Calculated properties

Q: What does r2SCAN give for Zr3Ni4Al2 (C2/m) (remark: metallic, and in good metals electrons carry most of the heat)?
A: The bulk over shear modulus is 3.14, the longitudinal sound speed is 5.55 km/s, the transverse sound speed is 2.62 km/s, the mean sound speed is 2.95 km/s, the Debye temperature is 352 K and the minimum lattice thermal conductivity is 0.96 W/(m K).